Computed values

## Li2SrBi2 (space group P4/nmm)
r²SCAN+rVV10 results
formation enthalpy: -0.77 eV/atom